Calculated properties

Q: What does OFR2 give for Hg_{Al} (site 1 of 2) in D022 TaAl₃ (on 1 of 27 sublattice sites)?
A: The electronic density of states near the Fermi level (within about 0.4 eV) is 0.205 states/eV per atom.

Q: What does SG4 give for tetragonal TiIrCoAl(1 1 0) (space group P4mm, #99) (10.6 Å slab)?
A: The electronic density of states near the Fermi level (within about 0.2 eV) is 0.427 states/eV per atom.

Q: What does r2SCAN+D3(BJ)-ATM+SOC give for the (100) surface of SrAu3Si2 (space group C2/m) (21.9 Å film)?
A: The electronic density of states near the Fermi level (within about 0.2 eV) is 0.316 states/eV per atom.

Task: estimate the WC result for Cd_{In} (next to 1 Ag, 6 In and 4 Ni) in trigonal Ni₅AgIn₉ (space group P31m, #157) (5.56% Cd doping).
Answer: electronic density of states near the Fermi level (within about 0.4 eV) 0.335 states/eV per atom

Task: estimate the r2SCAN result for hexagonal La₃Ag₂NiGa₃ (space group P-62m, #189).
Answer: density ρ 7.400 g cm⁻³, average nearest-neighbor distance 2.815 Å, unit-cell parameter a 7.416 Å, c 4.242 Å and average distance from Ga to its 12 nearest neighbors 3.102 Å

Q: What does r2SCAN give for monoclinic Fe₂Pd₄SeS₃ (space group Cm, #8) (remark: doubtful: it includes the strain energy of another functional's geometry)?
A: The formation energy referenced to the Ibam phases of FePd₂Se₂ and FePd₂S₂ is 7.541 meV per atom.

Task: estimate the HSE06 result for tetragonal LaPt₂B₂C (space group I4/mmm, #139).
Answer: electronic density of states near the Fermi level (within about 0.2 eV) 0.292 states/eV per atom

Q: What does PBEsol give for tetragonal Y₂Pt₂Sn (space group P4/mbm, #127)?
A: The bulk modulus B is 113 GPa.